Simulation summary

- BaIO<sub>6</sub>Pt [P312, No. 149]: DFT (r2SCAN) electron band mass 7.20 m_e
- Ca<sub>3</sub>NS [C2/c, No. 15]: DFT (r2SCAN) electron band mass 2.40 m_e